First-principles data

With rVV10, we obtain for C42F28 (space group P-1) a formation energy from the elements of -0.71 eV per atom.
With optB88-vdW, we obtain for PtC<sub>2</sub>O<sub>4</sub> (space group P2<sub>1</sub>/c) (remark: doubtful: it includes the strain energy of another functional's geometry) a formation energy from the elements of -0.90 eV per atom.
With PET-OMat-S (machine-learned potential), we obtain for Zn<sub>2</sub>LaAuTe<sub>4</sub> (space group P2/m) a formation energy from the elements of -0.50 eV per atom.
Calculations on TlHBr<sub>2</sub> (space group I4/mcm) with SG4 yield a formation energy from the elements of -0.59 eV per atom.
With PET-OMAD-S+D3(BJ) (machine-learned potential), we obtain for Hf<sub>3</sub>Si<sub>3</sub>N<sub>8</sub> (space group C2) a formation energy from the elements of -1.40 eV per atom.
With r²SCAN-L, we obtain for Ge<sub>3</sub>SSe<sub>3</sub>Te<sub>2</sub> (space group P3m1) (remark: doubtful: it includes the strain energy of another functional's geometry) a formation energy from the elements of -0.04 eV per atom.
With r²SCAN+rVV10, we obtain for CoPtPdCu (space group F-43m) a formation energy from the elements of -0.10 eV per atom.
With r2SCAN meta-GGA, we obtain for ScNi<sub>4</sub>Li (space group F-43m) a formation energy from the elements of -0.32 eV per atom.
With HSE06+D3(BJ), we obtain for VS<sub>2</sub> (space group P6<sub>3</sub>mc) (remark: doubtful: it includes the strain energy of another functional's geometry) a formation energy from the elements of -1.00 eV per atom.
With r2SCAN meta-GGA, we obtain for V<sub>3</sub>Rh<sub>2</sub>Pt (space group P4/mmm) a formation energy from the elements of -0.47 eV per atom.
With MACE-MPA-0 (machine-learned potential), we obtain for TaIr (space group Cmcm) a formation energy from the elements of -0.58 eV per atom.
Calculations on MgCdMn<sub>2</sub>Te<sub>4</sub> (space group R3m) with r2SCAN meta-GGA (remark: not the ground state) yield a formation energy from the elements of -0.68 eV per atom.